{"compound": "reaction cyclo[C(CH3)N(CH3)SiN(CH3)]* → SiN(C(CH3)(NCH3))(CH3)* on Ir(111)", "method": "optB88-vdW//rev-vdW-DF2", "remark": "the same calculation in rev-vdW-DF2 missed its lab check", "activation barrier from the adsorbed reactant [eV]": 0.58}
{"compound": "amorphous 5:1:3 indium-gallium-zinc oxide", "system": "H atom (of a hydroxyl; nearest O at 0.983 and 1.88 Å; its O has In at 2.18 Å (which has 6 O), In at 2.20 Å (5 O), Zn at 2.33 Å (5 O)) at interstitial H (charge +1; as a hydroxyl; nearest metals In at 2.5 Å, In at 2.7 Å, Zn at 2.8 Å, In at 2.9 Å and In at 3.0 Å)", "method": "LAK on r2SCAN geometries", "remark": "such values missed their lab check, which had only other elements; a learned potential made the glass", "quadrupole coupling C_Q of ²H [MHz]": 0.242, "field-gradient asymmetry η": 0.03}
{"compound": "gaseous CH3NC(CH3)NCO", "system": "10 Pa in N₂ carrier gas at 100 Pa", "method": "unimolecular rate theory on ωB97M(2)//PBE0-D3(BJ)", "remark": "the same calculation in ωB97M-V missed its lab check on main-group rates; faster routes may be missing", "log10 of the total one-step unimolecular decomposition rate in s⁻¹ (100 °C)": -11.5, "log10 of the total one-step unimolecular decomposition rate in s⁻¹ (200 °C)": -6.1, "log10 of the total one-step unimolecular decomposition rate in s⁻¹ (300 °C)": -2.6, "log10 of the total one-step unimolecular decomposition rate in s⁻¹ (400 °C)": -0.1, "temperature at which the total one-step unimolecular decomposition rate reaches 0.01 s⁻¹ [°C]": 320}
{"compound": "Sn adatom on Co(0001)", "method": "r2SCAN+rVV10", "remark": "this method missed its lab check on barriers", "hopping diffusion barrier in the easiest direction [eV]": 0.098}
{"compound": "low-density amorphous InGaZnO₄ (5.24 g/cm³)", "system": "In atom (bonded to 5 O; 3.56 Å from the defect) at interstitial H (charge -1; as H on metal; nearest metals Zn at 1.6 Å, Zn at 1.7 Å, Ga at 3.0 Å, In at 3.1 Å and Zn at 3.1 Å)", "method": "HSE06 on r2SCAN geometries", "remark": "such values missed their lab check, which had only other elements; a learned potential made the glass; usually not the lowest form at this charge; includes a lasting rearrangement of the glass", "quadrupole coupling C_Q of ¹¹⁵In [MHz]": 226}
{"compound": "gas-phase dissociative electron attachment e⁻ + TaO(OMe)2 → Ta(OMe)2 + O⁻", "method": "r2SCAN-D4//ωB97X-D3(BJ)", "remark": "not checked against measurements; a ground state's spin is unsure", "thermochemical threshold energy at 0 K [eV]": 6.45}
{"compound": "F-terminated α-quartz SiO₂(0001) (9.7 F/nm²)", "system": "etch step (*O)2SiF2 + HCl(g) → (*O)SiClF2 + *OH (HCl breaking the Si-O back bond), periodic slab with a lateral area of 1.44 nm²", "method": "HSE06-D3(BJ)//r2SCAN+rVV10 with a ωB97M-V cluster correction", "remark": "not checked against measurements", "adsorption energy before reaction (negative if bound) [eV]": -0.20, "reaction energy (from the separated reactants to the product) [eV]": 0.62}
{"compound": "CH₃CCH(a) → CH₃C(a) + CH(a) at the Si-terminated Mo₃Si(110) surface", "method": "optB88-vdW//rev-vdW-DF2", "remark": "the same calculation in rev-vdW-DF2 missed its lab check", "activation barrier from the adsorbed reactant [eV]": 1.11, "energy of the transition state relative to the gas-phase reactant [eV]": -1.03}